Relaxed structures from a DFT study of As on P's site at the P core of the 90° Shockley partial in InP (F-43m)

They can include metastable forms and reference structures, such as a clean host or a free molecule. Learned potentials proposed many of the starting structures, and made any amorphous part.

The defect in the dipole's cell (AsIn288P287, charge +2), relaxed in r2SCAN:
576
Lattice="20.4103 -20.5032 0.021 22.9027 20.5032 -0.0398 0 0 16.707" pbc="T T T"
P 11.416 -10.677 0.02
P 21.137 -7.263 0.001
P 28.303 -7.26 0.001
In 8.957 -6.378 0.01
In 23.546 -6.399 0
In 30.702 -6.426 0.022
P 30.783 -3.862 0.008
P 37.7 -3.934 0.002
P 8.869 -3.81 0.005
P 23.692 -3.838 -0.006
In 18.924 -2.996 -0.002
P 19.318 -0.454 0.003
In 1.114 0.429 -0.001
In 8.258 0.434 0.016
P 36.896 2.932 -0.002
P 22.053 2.986 -0.011
In 17.368 3.896 -0.013
In 24.476 3.866 -0.014
P 17.425 6.436 0.001
P 24.591 6.42 -0.007
P 31.873 6.371 0.045
In 34.306 7.24 -0.008
In 19.825 7.278 -0.007
In 27.014 7.265 0
P 12.65 9.805 -0.015
P 19.837 9.827 0.002
P 27.051 9.827 -0.007
In 15.046 10.636 0.03
In 22.234 10.69 -0.011
In 29.471 10.681 0.005
P 22.183 13.247 -0.016
P 29.445 13.248 -0.018
In 17.397 14.025 -0.003
In 24.587 14.099 -0.024
In 19.644 17.492 -0.031
P 3.546 -0.448 0.057
In 14.639 0.635 0.136
P 15.009 13.18 0.088
In 31.827 3.797 0.157
In 33.189 -3.097 0.294
P 33.94 -0.63 0.915
In 11.914 0.657 1.589
P 36.015 -0.636 1.746
P 12.733 -3.736 1.95
In 12.665 -6.328 2.038
P 30.048 -0.497 2.003
In 25.375 0.445 1.99
In 40.859 0.447 2.041
P 11.424 3.106 2.005
In 6.763 3.899 2.022
In 9.062 7.298 2.028
In 23.231 17.509 2.048
P 22.859 20.056 2.047
P 17.637 -17.509 2.092
In 20.043 -16.647 2.095
P 19.916 -14.094 2.092
P 27.089 -14.063 2.072
In 15.03 -13.274 2.096
In 22.318 -13.237 2.09
P 15.036 -10.693 2.092
P 22.287 -10.682 2.087
P 29.449 -10.67 2.078
In 31.859 -9.888 2.087
In 10.211 -9.783 2.113
In 17.463 -9.832 2.094
In 24.684 -9.818 2.088
P 31.845 -7.354 2.092
P 17.517 -7.263 2.098
P 24.721 -7.265 2.085
P 10.226 -7.192 2.099
In 19.944 -6.412 2.091
In 27.12 -6.418 2.084
P 27.226 -3.861 2.074
P 5.226 -3.823 2.101
P 20.094 -3.85 2.095
In 36.52 -3.148 2.105
In 15.251 -2.977 2.06
In 22.521 -2.973 2.078
In 29.623 -3.037 2.092
In 7.648 -2.949 2.128
P 15.773 -0.45 2.141
P 22.927 -0.431 2.057
In 4.786 0.435 2.11
In 18.205 0.437 2.099
P 4.408 2.978 2.071
P 18.474 2.983 2.083
P 25.688 2.992 2.064
In 35.544 3.716 2.076
In 28.142 3.824 2.078
In 20.884 3.854 2.079
In 13.798 3.986 2.073
P 35.507 6.312 2.067
P 20.992 6.408 2.084
P 28.233 6.392 2.082
P 13.839 6.503 2.082
In 30.666 7.243 2.136
In 16.252 7.278 2.094
In 23.397 7.279 2.082
P 16.247 9.817 2.115
P 23.432 9.837 2.081
P 30.698 9.822 2.097
In 18.64 10.666 2.093
In 25.843 10.694 2.079
P 18.59 13.216 2.095
P 25.811 13.256 2.069
In 20.975 14.086 2.075
In 28.226 14.116 2.072
P 20.845 16.642 2.058
In 34.229 -6.541 2.225
P 7.269 -0.395 2.207
P 33.03 2.883 2.261
P 34.171 -4.006 2.416
In 32.351 0.415 2.65
P 12.212 -0.429 3.919
In 28.825 0.428 4.035
In 37.091 0.424 3.993
In 11.592 -2.946 4.103
P 26.437 -0.439 4.126
P 39.575 -0.438 4.057
In 1.153 0.435 4.149
P 14.908 2.994 4.136
P 36.853 2.967 4.145
In 39.292 3.835 4.129
In 10.288 3.984 4.125
P 10.259 6.507 4.123
P 24.447 16.649 4.14
In 19.645 17.526 4.133
P 21.241 -17.519 4.18
In 23.632 -16.651 4.179
P 16.277 -14.108 4.178
P 23.509 -14.102 4.178
In 18.696 -13.25 4.178
In 25.898 -13.243 4.173
P 11.418 -10.689 4.193
P 18.677 -10.69 4.177
P 25.856 -10.695 4.174
In 28.249 -9.862 4.17
In 13.833 -9.784 4.173
In 21.09 -9.833 4.176
P 21.14 -7.274 4.174
P 28.248 -7.324 4.174
P 13.861 -7.195 4.154
In 30.661 -6.587 4.186
In 16.311 -6.379 4.181
In 23.545 -6.404 4.171
In 9.021 -6.283 4.193
P 30.64 -4.066 4.165
P 37.711 -3.905 4.207
P 16.423 -3.808 4.187
P 23.684 -3.848 4.165
P 9.044 -3.669 4.193
In 3.946 -2.998 4.181
In 18.895 -2.978 4.175
In 26.09 -2.985 4.159
P 3.571 -0.45 4.166
P 19.305 -0.437 4.213
In 14.649 0.445 4.242
In 21.756 0.436 4.162
P 29.348 2.947 4.181
P 22.063 2.984 4.161
P 7.909 3.126 4.153
In 17.314 3.846 4.174
In 24.486 3.856 4.153
P 31.873 6.348 4.242
P 17.402 6.398 4.183
P 24.604 6.417 4.163
In 34.306 7.225 4.162
In 12.658 7.315 4.175
In 19.803 7.255 4.174
In 27.025 7.277 4.165
P 12.643 9.845 4.176
P 19.828 9.808 4.177
P 27.071 9.846 4.164
In 15.056 10.622 4.213
In 22.224 10.679 4.17
In 29.493 10.721 4.176
P 22.178 13.236 4.163
P 29.499 13.304 4.158
In 17.399 14.045 4.189
In 24.579 14.092 4.156
In 8.255 0.62 4.337
In 31.845 3.769 4.339
P 15.031 13.157 4.267
In 32.927 -3.123 4.49
P 32.249 -0.634 5.129
In 10.945 0.637 5.833
P 30.169 -0.63 5.947
P 36.127 -0.502 6.137
In 40.829 0.433 6.146
In 29.582 -3.124 6.238
P 22.926 -0.437 6.246
In 25.341 0.46 6.237
P 25.674 3.003 6.249
P 11.425 3.092 6.204
In 20.883 3.845 6.249
In 28.117 3.853 6.24
P 13.832 6.436 6.246
In 9.065 7.298 6.229
P 25.804 13.244 6.243
In 20.976 14.096 6.248
In 28.217 14.099 6.242
P 20.842 16.654 6.225
In 23.229 17.521 6.225
P 22.867 20.072 6.189
P 17.608 -17.519 6.259
In 20.023 -16.661 6.264
P 19.904 -14.105 6.269
P 27.088 -14.058 6.273
In 15.071 -13.23 6.268
In 22.309 -13.248 6.268
P 15.053 -10.663 6.257
P 22.278 -10.692 6.267
P 29.451 -10.666 6.262
In 31.855 -9.863 6.291
In 10.214 -9.787 6.281
In 17.479 -9.821 6.263
In 24.674 -9.827 6.26
P 17.529 -7.258 6.255
P 24.707 -7.275 6.262
P 31.846 -7.328 6.299
P 10.229 -7.196 6.28
In 19.953 -6.409 6.259
In 27.107 -6.445 6.264
In 12.668 -6.325 6.264
P 20.101 -3.851 6.251
P 27.188 -3.893 6.26
P 5.209 -3.844 6.263
P 12.735 -3.728 6.268
In 7.628 -2.97 6.269
In 22.526 -2.978 6.253
In 36.51 -3.049 6.276
In 15.243 -2.929 6.299
P 7.07 -0.448 6.321
In 4.663 0.441 6.272
In 18.102 0.435 6.305
P 4.396 2.989 6.252
P 18.474 2.976 6.258
In 35.64 3.838 6.276
In 6.757 3.904 6.279
In 13.841 3.893 6.251
P 20.995 6.402 6.258
P 28.224 6.412 6.26
P 35.556 6.399 6.252
In 16.235 7.26 6.276
In 23.4 7.27 6.25
In 30.657 7.259 6.305
P 16.243 9.803 6.299
P 23.432 9.829 6.255
P 30.696 9.834 6.269
In 18.639 10.653 6.266
In 25.842 10.682 6.252
P 18.598 13.202 6.267
In 34.239 -6.524 6.368
P 15.63 -0.384 6.417
P 33.219 2.937 6.429
P 34.192 -3.982 6.486
In 33.845 0.462 6.822
P 10.533 -0.475 8.093
In 29.118 0.437 8.188
In 37.367 0.402 8.169
In 25.892 -13.195 8.349
P 25.874 -10.649 8.349
In 28.274 -9.807 8.347
P 13.894 -7.239 8.328
In 16.334 -6.406 8.348
P 16.48 -3.848 8.342
P 23.69 -3.836 8.346
In 11.278 -2.956 8.271
In 18.928 -2.991 8.347
In 26.097 -2.957 8.341
P 19.35 -0.455 8.333
P 39.757 -0.454 8.279
P 26.626 -0.429 8.254
In 1.136 0.428 8.341
In 21.758 0.442 8.322
P 36.881 2.933 8.345
P 7.933 2.998 8.341
P 22.061 2.988 8.339
P 29.38 2.977 8.306
P 15.006 3.109 8.347
In 39.296 3.849 8.323
In 10.28 3.933 8.32
In 24.478 3.867 8.335
P 24.593 6.421 8.344
P 10.254 6.466 8.31
In 34.303 7.24 8.344
In 12.657 7.271 8.337
In 19.835 7.289 8.349
In 27.014 7.265 8.349
P 12.649 9.805 8.341
P 27.049 9.826 8.345
In 22.239 10.697 8.344
P 29.438 13.243 8.338
P 22.187 13.254 8.338
In 17.396 14.03 8.35
In 24.59 14.105 8.332
P 24.463 16.663 8.314
In 19.644 17.494 8.321
P 21.229 -17.523 8.351
In 23.618 -16.653 8.361
P 16.282 -14.095 8.36
P 23.514 -14.097 8.355
In 18.701 -13.24 8.36
P 11.416 -10.678 8.375
P 18.675 -10.679 8.357
In 13.841 -9.813 8.352
In 21.089 -9.824 8.355
P 21.136 -7.263 8.354
P 28.302 -7.256 8.354
In 8.95 -6.393 8.372
In 23.545 -6.398 8.352
In 30.703 -6.423 8.376
P 30.782 -3.859 8.362
P 37.698 -3.927 8.353
P 8.856 -3.831 8.377
In 3.969 -2.985 8.361
P 3.58 -0.438 8.396
In 8.169 0.439 8.437
In 17.383 3.912 8.353
P 17.442 6.45 8.36
P 31.878 6.357 8.389
P 19.843 9.836 8.357
In 15.046 10.637 8.387
In 29.467 10.679 8.357
P 15.009 13.182 8.442
In 31.859 3.777 8.454
In 33.187 -3.085 8.643
In 14.546 0.601 8.553
P 33.937 -0.615 9.257
In 12.059 0.605 9.82
P 36.011 -0.629 10.096
P 12.758 -3.734 10.289
In 25.378 0.447 10.341
P 17.639 -17.509 10.436
In 20.046 -16.648 10.444
P 19.917 -14.095 10.444
P 27.081 -14.052 10.424
In 22.32 -13.238 10.444
P 15.037 -10.693 10.446
P 22.287 -10.683 10.44
P 29.447 -10.664 10.432
In 31.857 -9.885 10.442
In 17.463 -9.83 10.447
In 24.683 -9.817 10.441
P 31.845 -7.352 10.446
P 17.517 -7.261 10.45
P 24.719 -7.263 10.438
In 19.944 -6.409 10.444
In 27.118 -6.415 10.437
In 12.673 -6.318 10.385
P 27.223 -3.858 10.428
P 20.094 -3.846 10.447
In 22.521 -2.97 10.431
In 29.62 -3.037 10.446
In 15.281 -2.937 10.409
P 30.045 -0.496 10.355
P 22.934 -0.428 10.406
In 18.278 0.43 10.45
In 40.869 0.446 10.387
P 4.388 2.977 10.426
P 11.427 3.041 10.379
P 18.506 2.983 10.435
P 25.69 2.994 10.411
In 35.543 3.717 10.431
In 28.142 3.826 10.415
In 6.738 3.911 10.4
In 20.9 3.859 10.434
In 13.786 3.958 10.403
P 35.508 6.313 10.42
P 21.004 6.413 10.438
P 28.235 6.393 10.431
P 13.842 6.485 10.438
In 9.056 7.304 10.389
In 16.249 7.276 10.447
In 23.405 7.283 10.436
P 23.436 9.84 10.434
P 30.701 9.823 10.445
In 18.64 10.667 10.446
In 25.846 10.696 10.434
P 18.591 13.217 10.446
P 25.812 13.257 10.424
In 20.976 14.089 10.429
In 28.226 14.117 10.43
P 20.846 16.645 10.41
In 23.232 17.511 10.402
P 22.873 20.061 10.391
In 15.031 -13.274 10.451
In 10.214 -9.778 10.468
P 10.233 -7.189 10.456
P 5.223 -3.824 10.46
In 36.517 -3.142 10.457
In 7.642 -2.935 10.498
P 15.906 -0.447 10.459
In 4.778 0.435 10.491
In 30.668 7.244 10.476
P 16.247 9.816 10.469
In 34.228 -6.536 10.576
P 7.229 -0.393 10.624
P 33.027 2.882 10.586
P 34.168 -4 10.763
In 32.35 0.415 11.002
P 12.332 -0.436 12.19
In 37.096 0.424 12.343
In 11.634 -2.901 12.438
P 39.581 -0.438 12.405
In 28.822 0.426 12.388
P 21.233 -17.52 12.536
In 23.625 -16.656 12.54
P 16.281 -14.106 12.532
P 23.507 -14.105 12.534
In 18.7 -13.248 12.531
In 25.896 -13.241 12.529
P 11.421 -10.687 12.547
P 18.679 -10.687 12.53
P 25.852 -10.693 12.529
In 28.245 -9.86 12.523
In 13.834 -9.78 12.525
In 21.091 -9.831 12.529
P 21.139 -7.272 12.528
P 28.245 -7.323 12.527
P 13.863 -7.193 12.504
In 30.658 -6.59 12.54
In 16.312 -6.376 12.533
In 23.544 -6.403 12.525
In 9.028 -6.257 12.544
P 30.636 -4.07 12.518
P 16.43 -3.808 12.54
P 23.682 -3.846 12.52
P 9.067 -3.645 12.549
In 3.941 -2.996 12.537
In 18.899 -2.974 12.53
In 26.088 -2.983 12.515
P 3.558 -0.449 12.541
P 26.432 -0.436 12.483
In 1.147 0.434 12.511
In 14.716 0.41 12.522
In 21.788 0.438 12.527
P 29.326 2.95 12.526
P 14.926 2.976 12.467
P 22.076 2.988 12.519
P 36.87 2.968 12.49
P 7.874 3.104 12.497
In 17.315 3.843 12.508
In 39.306 3.838 12.477
In 24.496 3.859 12.507
In 10.253 3.964 12.46
P 17.409 6.396 12.531
P 24.61 6.42 12.517
P 10.255 6.497 12.472
In 34.31 7.227 12.515
In 12.651 7.309 12.517
In 19.807 7.256 12.523
In 27.03 7.279 12.516
P 12.641 9.841 12.527
P 19.829 9.809 12.529
P 27.077 9.848 12.517
In 22.225 10.679 12.523
In 29.498 10.725 12.527
P 22.177 13.236 12.516
P 29.508 13.308 12.51
In 17.399 14.044 12.54
In 24.578 14.091 12.51
P 24.443 16.648 12.495
In 19.645 17.526 12.486
P 37.712 -3.906 12.555
P 19.354 -0.44 12.577
In 31.805 3.793 12.631
P 31.87 6.366 12.587
In 15.053 10.623 12.564
P 15.029 13.159 12.618
In 8.351 0.591 12.737
In 32.923 -3.13 12.84
P 32.25 -0.646 13.474
In 10.86 0.62 13.948
P 30.171 -0.63 14.299
P 36.146 -0.516 14.49
In 40.825 0.432 14.501
P 11.428 3.054 14.517
In 13.805 3.893 14.537
P 22.858 20.07 14.547
P 17.608 -17.518 14.615
In 20.023 -16.66 14.621
P 19.905 -14.104 14.624
P 27.085 -14.059 14.63
In 15.08 -13.218 14.621
In 22.31 -13.248 14.623
P 15.057 -10.652 14.611
P 22.278 -10.691 14.621
P 29.449 -10.666 14.613
In 31.854 -9.865 14.641
In 10.214 -9.782 14.633
In 17.483 -9.815 14.617
In 24.675 -9.828 14.616
P 17.529 -7.254 14.61
P 24.706 -7.275 14.617
P 10.231 -7.192 14.628
In 19.954 -6.406 14.615
In 27.107 -6.445 14.619
In 12.669 -6.323 14.613
P 27.188 -3.892 14.614
P 5.208 -3.85 14.614
P 20.1 -3.849 14.61
P 12.738 -3.733 14.616
In 29.582 -3.124 14.591
In 36.517 -3.06 14.629
In 22.526 -2.977 14.611
In 7.617 -2.942 14.61
In 15.239 -2.948 14.649
P 22.93 -0.436 14.622
In 18.132 0.435 14.647
In 25.344 0.461 14.602
P 4.389 2.983 14.613
P 18.471 2.977 14.605
P 25.675 3.004 14.608
In 20.884 3.845 14.602
In 6.752 3.901 14.606
In 28.116 3.857 14.598
In 35.693 3.856 14.626
P 13.835 6.435 14.588
P 20.994 6.402 14.61
P 28.224 6.415 14.615
P 35.567 6.412 14.606
In 9.062 7.298 14.569
In 16.234 7.259 14.616
In 23.4 7.268 14.604
P 16.243 9.802 14.65
P 23.432 9.827 14.608
P 30.697 9.836 14.623
In 18.638 10.652 14.617
In 25.843 10.68 14.604
P 18.596 13.2 14.619
P 25.805 13.241 14.596
In 20.975 14.093 14.601
In 28.218 14.097 14.591
P 20.838 16.652 14.579
In 23.225 17.52 14.58
P 31.845 -7.329 14.652
In 34.238 -6.524 14.721
P 7.034 -0.443 14.688
P 15.655 -0.401 14.739
In 4.653 0.432 14.659
In 30.655 7.262 14.66
P 34.193 -3.982 14.838
As 33.208 2.943 14.776
In 33.859 0.409 15.181
P 10.704 -0.424 16.369
In 29.124 0.437 16.544
In 37.369 0.399 16.527
In 11.294 -2.937 16.618
P 39.757 -0.456 16.636
P 26.632 -0.43 16.614
In 10.285 3.936 16.596
P 21.229 -17.521 16.712
In 23.62 -16.652 16.715
P 16.284 -14.093 16.714
P 23.514 -14.097 16.712
In 18.702 -13.239 16.714
In 25.894 -13.199 16.703
P 18.676 -10.677 16.711
P 25.875 -10.653 16.706
In 13.841 -9.81 16.707
In 21.09 -9.824 16.709
In 28.275 -9.811 16.7
P 13.89 -7.234 16.684
In 16.332 -6.409 16.705
P 16.474 -3.848 16.703
In 3.965 -2.989 16.708
In 26.099 -2.958 16.696
In 21.74 0.44 16.691
P 7.947 2.99 16.671
P 29.364 2.979 16.672
P 14.948 3.138 16.683
In 39.305 3.851 16.682
P 10.257 6.467 16.652
In 12.658 7.271 16.674
P 24.459 16.657 16.667
